First-principles data

Q: What does DFT-r2SCAN give for the recoil ejection of SiBr3 from the surface of Br/Si(100) at a coverage of 8.5 nm⁻² (substrate initially bare with p(2×2) buckled dimers) (center-of-mass impulse on SiBr3 along the outward normal, with its Si atom 1.48 Å below the highest atom and 1 Si-Si bond to the substrate, cell area 1.18 nm², T = 0 K)?
A: The length of its Si-Si bond to the surface (before the kick) is 2.40 Å, the mean Si-Br bond length within the group before the kick is 2.21 Å and the group Bader charge q_Bader before recoil is -0.16 e.